{"formula": "TaSn3S6Se2", "sg": "Pm", "xc": "rVV10", "formation energy per atom [eV per atom]": -0.6}
{"formula": "Sr2TiPd3As4", "sg": "P-4m2", "xc": "WC", "remark": "doubtful: it includes the strain energy of another functional's geometry", "formation energy per atom [eV per atom]": -0.9}
{"formula": "Ta11NbSe48I4", "sg": "P2", "xc": "r²SCAN", "formation energy per atom [eV per atom]": -0.6}
{"formula": "Mg3La2YZn6In3", "sg": "F222", "xc": "MACE-MPA-0 (machine-learned potential)", "formation energy per atom [eV per atom]": -0.3}